Computed values

wurtzite ZnO, vacancy-nitrogen pair (V_Zn–N_O), charge 0, spin 1/2, about C1 symmetry, nucleus: Zn with 3 O at 1.96 to 2.02 Å and 1 N at 1.99 Å, 1.99 Å from the atom with the most spin / DD-PBE0 on HSE06 geometries (remark: this charge is never the stable one; the sign means little, as η is near 1) / quadrupole coupling eQVzz/h of ⁶⁷Zn: -17.9 MHz